LDA gives Ba₃Pd₃Zn₃Ga₂Si [Cm, no. 8] (remark: doubtful: it includes the strain energy of another functional's geometry) an energy of mixing from BaPdZnGa and BaPdZnSi in the R3m structure of 3.218 meV/atom.